Calculated properties

## HfNb2VC4 (I4/mmm), neutral point defect Nb(Hf), 32-atom cell
r2SCAN+D3(BJ)-ATM+SOC results
N(E) within ~0.4 eV of EF: 0.420 states/eV per atom

## Ta3W4N7 (P-6m2), point defect Sn(W) (site 1 of 2), 25% Sn
DFT-LDA results
N(E) within ~0.4 eV of EF: 0.306 states/eV per atom

## La2RuNi3Si4 (P-4m2), neutral point defect V(La), 30-atom cell
DFT (PBEsol) results
N(E) within ~0.4 eV of EF: 0.488 states/eV per atom

## anti-ThCr2Si2-type La2BiO2
r2SCAN-L results
N(E) within ~0.4 eV of EF: 0.180 states/eV per atom

## Sc2InAlC (P4/mmm), Zn substituting for In, 25% Zn
BEEF-vdW results
N(E) within ~0.4 eV of EF: 0.369 states/eV per atom

## 2H-TaSe2 (P63/mmc), Pb substituting for Ta, 5.56% Pb
optB88-vdW results
remark: doubtful: the cells may differ in a second way, such as a distortion that only some of them made, so their differences needn't come from the stated change
N(E) within ~0.4 eV of EF: 0.600 states/eV per atom

## Y6RhZn (C2/m)
r2SCAN+SOC results
N(E) within ~0.4 eV of EF: 1.163 states/eV per atom

## Zr3SSe4Te (P3m1), neutral point defect V(Te), 36-atom cell
rev-vdW-DF2 results
N(E) within ~0.4 eV of EF: 0.303 states/eV per atom

## Zr3MoRu2Si3 (Cm), neutral point defect Si(Ru), 27-atom cell
vdW-DF results
N(E) within ~0.4 eV of EF: 0.416 states/eV per atom

## CoNi7 (Fm-3m)
DFT (r2SCAN) results
N(E) within ~0.4 eV of EF: 1.034 states/eV per atom
electron spin polarization in an energy window around EF: -73.44 %
largest local magnetic moment (spin contribution): 1.958 μB

## SrAuP (Pmmm), neutral point defect V(Sr) (next to 4 Au and 8 P), 24-atom cell
mTASK results
N(E) within ~0.4 eV of EF: 0.229 states/eV per atom

## Nb6WC2N5 (P1), neutral N-on-C antisite (next to 6 Nb), 28-atom cell
DFT-LDA results
N(E) within ~0.4 eV of EF: 0.257 states/eV per atom